Computed values

crystal	symmetry	method	remark	result
Pt₄Ti	I4/m, tetragonal	EAM (force field)	-	Voigt–Reuss–Hill shear modulus 50.12 GPa; VRH-averaged elastic modulus E 140.5 GPa; elastic stiffness c11 293.7 GPa; elastic stiffness c12 203.8 GPa; elastic stiffness c13 214.4 GPa; elastic stiffness c33 279.4 GPa
chalcopyrite CdSiSb₂	-	PBEsol	-	Voigt–Reuss–Hill shear modulus 24.27 GPa; VRH-averaged elastic modulus E 62.87 GPa; elastic stiffness c11 74.97 GPa; elastic stiffness c12 39.39 GPa; elastic stiffness c13 41.03 GPa
ThNa₂Br₆	P-31m, trigonal	MACE-MPA-0+D3(BJ) (machine-learned potential)	-	Voigt–Reuss–Hill shear modulus 6.65 GPa; VRH-averaged elastic modulus E 16.86 GPa; elastic stiffness c11 24.85 GPa; elastic stiffness c12 6.71 GPa; elastic stiffness c13 5.62 GPa; elastic stiffness c33 23.10 GPa
Mg₅SrN₂Sb₂	I4/mmm, tetragonal	PET-OMat-S+D3(BJ) (machine-learned potential)	-	Voigt–Reuss–Hill shear modulus 52.64 GPa; VRH-averaged elastic modulus E 128.2 GPa; highest phonon frequency at q = 0 for the cell used in the calculation 494.8 cm⁻¹; polycrystalline Poisson's ratio ν (Hill average) 0.217; longitudinal wave velocity of the polycrystalline aggregate 5.729 km/s; polycrystalline shear wave velocity 3.443 km/s
AuAgK₂Te₂	P-6m2, hexagonal	HSE06	-	Voigt–Reuss–Hill shear modulus 15.21 GPa; VRH-averaged elastic modulus E 38.46 GPa; elastic stiffness c11 79.05 GPa; elastic stiffness c12 37.39 GPa; elastic stiffness c13 9.07 GPa; elastic stiffness c33 25.95 GPa
Zr₂In₂Ag₂Te₅Se	Pm, monoclinic	PET-MAD-S 1.6 (machine-learned potential)	-	Voigt–Reuss–Hill shear modulus 12.94 GPa; VRH-averaged elastic modulus E 33.54 GPa; highest phonon frequency at q = 0 for the cell used in the calculation 209.3 cm⁻¹; E_mix (ref. AgInZrTe₃ and AgInZrSe₃, both P21/m) 2.865 meV per atom; polycrystalline Poisson's ratio ν (Hill average) 0.296; longitudinal wave velocity of the polycrystalline aggregate 2.640 km/s
RhAlLi₂O₄	P2/m, monoclinic	SevenNet-0 (machine-learned potential)	-	Voigt–Reuss–Hill shear modulus 57.27 GPa; VRH-averaged elastic modulus E 148.2 GPa; polycrystalline Poisson's ratio ν (Hill average) 0.293; longitudinal wave velocity of the polycrystalline aggregate 6.419 km/s; polycrystalline shear wave velocity 3.471 km/s; Debye temperature from elastic constants 553.0 K
CuScTe₂	P-42₁m, tetragonal	MACE-MPA-0 (machine-learned potential)	-	Voigt–Reuss–Hill shear modulus 23.61 GPa; VRH-averaged elastic modulus E 60.57 GPa; elastic stiffness c11 67.18 GPa; elastic stiffness c12 36.16 GPa; elastic stiffness c13 36.06 GPa; elastic stiffness c33 66.79 GPa
HfTiNi2Ge4	P4mm	PET-OMat-S (machine-learned potential)	-	Voigt–Reuss–Hill shear modulus 64.51 GPa; VRH-averaged elastic modulus E 164.2 GPa; elastic stiffness c11 189.4 GPa; elastic stiffness c12 82.13 GPa; elastic stiffness c13 92.04 GPa; elastic stiffness c33 173.7 GPa
Ga₃In₄N₃As₄	R3m, rhombohedral	PET-OMAD-S (machine-learned potential)	-	Voigt–Reuss–Hill shear modulus 25.20 GPa; VRH-averaged elastic modulus E 68.20 GPa; elastic stiffness c11 107.1 GPa; elastic stiffness c12 63.87 GPa; elastic stiffness c13 49.99 GPa; elastic stiffness c33 158.3 GPa
Ga₂Cu₂Zr	I4/mmm, tetragonal	MACE-MPA-0 (machine-learned potential)	-	Voigt–Reuss–Hill shear modulus 34.67 GPa; VRH-averaged elastic modulus E 94.72 GPa; elastic stiffness c11 133.9 GPa; elastic stiffness c12 114.2 GPa; elastic stiffness c13 100.9 GPa; elastic stiffness c33 161.2 GPa
SrBaKRbCl₆	R3, rhombohedral	PBEsol	-	Voigt–Reuss–Hill shear modulus 6.50 GPa; VRH-averaged elastic modulus E 17.58 GPa; elastic stiffness c11 32.09 GPa; elastic stiffness c12 19.56 GPa; elastic stiffness c13 15.55 GPa
BiIn₄P₃	P-43m, cubic	PET-OMAD-S (machine-learned potential)	-	Voigt–Reuss–Hill shear modulus 23.29 GPa; VRH-averaged elastic modulus E 61.06 GPa; highest phonon frequency at q = 0 for the cell used in the calculation 289.3 cm⁻¹; E_mix (ref. InP and InBi, both F-43m) 63.02 meV per atom; polycrystalline Poisson's ratio ν (Hill average) 0.311; longitudinal wave velocity of the polycrystalline aggregate 3.887 km/s
ScNaS₂	P-3m1, trigonal	LDA	-	Voigt–Reuss–Hill shear modulus 38.16 GPa; VRH-averaged elastic modulus E 95.18 GPa; elastic stiffness c11 128.6 GPa; elastic stiffness c12 43.81 GPa; elastic stiffness c13 26.77 GPa
CoHf₄P	I422, tetragonal	PET-OMat-S (machine-learned potential)	-	Voigt–Reuss–Hill shear modulus 51.02 GPa; VRH-averaged elastic modulus E 135.6 GPa; elastic stiffness c11 204.9 GPa; elastic stiffness c12 115.6 GPa; elastic stiffness c13 92.54 GPa; elastic stiffness c33 182.2 GPa
YGa3O6	R3	PET-OMAD-S (machine-learned potential)	-	Voigt–Reuss–Hill shear modulus 70.04 GPa; VRH-averaged elastic modulus E 185.0 GPa; highest phonon frequency at q = 0 for the cell used in the calculation 649.9 cm⁻¹; E_mix (ref. Ga₂O₃ and Y₂O₃, both R-3c) 41.60 meV per atom; polycrystalline Poisson's ratio ν (Hill average) 0.321; longitudinal wave velocity of the polycrystalline aggregate 6.576 km/s
CaCu2SiTe4	I-42m	HSEsol	doubtful: the cell is unstable against strain in DFT	Voigt–Reuss–Hill shear modulus 9.63 GPa; VRH-averaged elastic modulus E 27.02 GPa; elastic stiffness c11 69.28 GPa; elastic stiffness c12 50.11 GPa; elastic stiffness c13 41.53 GPa; elastic stiffness c33 43.52 GPa
Zr3RhAl3Ge2	P-62m	PET-OMat-S (machine-learned potential)	-	Voigt–Reuss–Hill shear modulus 47.43 GPa; VRH-averaged elastic modulus E 126.0 GPa; elastic stiffness c11 161.8 GPa; elastic stiffness c12 101.7 GPa; elastic stiffness c13 97.93 GPa; elastic stiffness c33 185.3 GPa
In2GaAlSb4	Pmm2	PBEsol	-	Voigt–Reuss–Hill shear modulus 23.32 GPa; VRH-averaged elastic modulus E 59.85 GPa; polycrystalline Poisson's ratio ν (Hill average) 0.284; empirical Vickers hardness estimate 3.521 GPa; longitudinal wave velocity of the polycrystalline aggregate 3.808 km/s; polycrystalline shear wave velocity 2.093 km/s
In₂CuZr	P4/mmm, tetragonal	MACE-MPA-0 (machine-learned potential)	-	Voigt–Reuss–Hill shear modulus 52.40 GPa; VRH-averaged elastic modulus E 132.0 GPa; elastic stiffness c11 140.6 GPa; elastic stiffness c12 55.34 GPa; elastic stiffness c13 70.08 GPa; elastic stiffness c33 152.5 GPa
Cd2ZnF6	P-3m1	PBEsol	-	Voigt–Reuss–Hill shear modulus 23.98 GPa; VRH-averaged elastic modulus E 67.08 GPa; elastic stiffness c11 126.7 GPa; elastic stiffness c12 90.40 GPa; elastic stiffness c13 96.82 GPa
ZnHgSe₂	I-42d, tetragonal	MACE-MPA-0+D3(BJ) (machine-learned potential)	-	Voigt–Reuss–Hill shear modulus 16.25 GPa; VRH-averaged elastic modulus E 44.33 GPa; elastic stiffness c11 67.62 GPa; elastic stiffness c12 49.32 GPa; elastic stiffness c13 49.14 GPa; elastic stiffness c33 60.67 GPa
Al₂Cu₃Ag₂	C2/m, monoclinic	PET-MAD-S 1.6 (machine-learned potential)	-	Voigt–Reuss–Hill shear modulus 42.34 GPa; VRH-averaged elastic modulus E 113.2 GPa; polycrystalline Poisson's ratio ν (Hill average) 0.336; longitudinal wave velocity of the polycrystalline aggregate 4.674 km/s; polycrystalline shear wave velocity 2.321 km/s; Debye temperature from elastic constants 322.6 K
W₂Ca₃O₉	R-3m, rhombohedral	PBEsol	-	Voigt–Reuss–Hill shear modulus 35.11 GPa; VRH-averaged elastic modulus E 96.34 GPa; elastic stiffness c11 242.2 GPa; elastic stiffness c12 81.38 GPa; elastic stiffness c13 71.70 GPa